[r2SCAN+rVV10] Zr2CoGe2 in C2/m, (010) surface, 5.9 Å film: work function = 4.27 eV
[rev-vdW-DF2] TiTa6Nb2(10-10) surface in P-3m1, 8.0 Å film: work function = 4.18 eV
[HSE06] Ca2Fe2Ge2N(0 1 0) surface in C2/m, 3.9 Å film: work function = 3.69 eV
[HSE06] TiRu6Al5 in Cmmm, (010) surface, 12.7 Å film: work function = 4.73 eV
[SCAN+rVV10] WAgCu(1 1 0) surface in I4mm, 13.5 Å film: work function = 4.55 eV
[PBEsol] YPd4Sb2(0 0 1) surface in P42/mnm, 4.3 Å film: work function = 4.64 eV
[PBEsol] Cr2AlC(11-20) surface in R-3m, 7.0 Å film: work function = 4.09 eV
[WC] FeCo4(1 0 0) surface in I4/m, 9.4 Å film: work function = 4.25 eV
[HSE06] ordered In0.75Al0.25P(11-20) surface in R-3m, 7.6 Å film: work function = 5.17 eV
[vdW-DF-cx] Ti2Pt3 in Cmcm, (001) surface, 4.6 Å film: work function = 4.31 eV
[r2SCAN] Rh6CuAl5(0 1 0) surface in Cmmm, 6.3 Å film: work function = 4.85 eV
[LDA] PdAu, (100) film, about 9 Å thick ({0001} on the underlying hexagonal axes): work function = 5.74 eV
[HSE06] Zr3RhCo2Ga3(10-10) surface in P-62m, 12.0 Å film: work function = 4.02 eV
[r2SCAN] ZrNiSi2(0 0 1) surface in Cmcm, 3.8 Å film: work function = 4.60 eV
[HSE12] Ti2MoGe2(1 0 0) surface in P4/mbm, 13.2 Å film: work function = 4.45 eV
[r2SCAN+D3(BJ)-ATM] ScAuSn(10-10) surface in P63mc, 11.8 Å film: work function = 4.62 eV
[r2SCAN+rVV10] NbCoB2(0 1 0) surface in Pnma, 6.3 Å film: work function = 4.57 eV
[HSE06] Ru2CoCuAl2(1 1 0) surface in P4/mmm, 6.1 Å film (remark: doubtful): work function = 4.54 eV
[MS0] ordered Ba0.5Sr0.5(10-10) surface in P-3m1, 7.4 Å film: work function = 2.36 eV
[PBEsol] AgAl, (100) film, about 9 Å thick ({110} on the underlying cubic axes), with Sn for the outermost Al: work function = 4.25 eV
[r2SCAN+SOC] ZrPtPdIn(1 1 0) surface in F-43m, 4.6 Å film: work function = 4.14 eV
[r2SCAN] Pd2Au8Al in C2/m, (100) surface, 20.7 Å film: work function = 4.83 eV
[PBEsol] BaCuAs(1 0 0) surface in I41md, 8.8 Å film: work function = 2.74 eV
[r2SCAN] Nb(1 1 1) surface in Fd-3m, 11.0 Å film: work function = 4.20 eV; vs experiment: Nb (bcc, Im-3m): work function = 4.36 eV (single crystal, (111) face)
[N12] Pd5Au4Ag2 in P-1, (010) surface, 14.5 Å film: work function = 4.72 eV
[optPBE-vdW] ScPtAl in Pnma, (001) surface, 11.3 Å film: work function = 3.79 eV
[PBEsol] UCoAs2 in P4/nmm, (100) surface, 7.8 Å film: work function = 4.09 eV
[HSE06] Pd8Au2Te(1 1 0) surface in C2/m, 11.6 Å film: work function = 4.91 eV
[rev-vdW-DF2] PdAgZn2(1 1 0) surface in Fm-3m, 4.3 Å film: work function = 4.43 eV
[r2SCAN] Sc2TiZn3(1 0 1) surface in P4/mmm, 12.3 Å film: work function = 3.66 eV
[r2SCAN+SOC] TaRh2Zn(1 0 0) surface in I4/mmm, 10.2 Å film: work function = 4.67 eV
[PBEsol] BaPdZn2 in Cmcm, (001) surface, 3.8 Å film: work function = 3.51 eV